{"compound": "thermal ALD of TiSi2 on Si-terminated C49-TiSi2(021) (axes a < c < b) from TiCpCl3, then SiHCl3, then H2", "system": "doses: 10 Pa for 2 s then 100 Pa for 10 s then 100 Pa for 10 s, with 5 s purges", "method": "a mean-field microkinetic model on r²SCAN+rVV10//rev-vdW-DF2 (worse than guessing on published processes)", "remark": "this model missed its lab check; the model has no sink for the precursor's carbon, so any that stays limits growth; some by-products' volatility is assumed; saturation is unsure, as dense layers rebuild the surface; no growth of TiSi2, with solid SiC favoured; that may be false, as this functional puts deposition too far uphill; not yet steady", "net Si loading per cycle at T = 300 °C [atoms/nm²]": -0.021, "net Ti loading per cycle at T = 300 °C [atoms/nm²]": -0.010}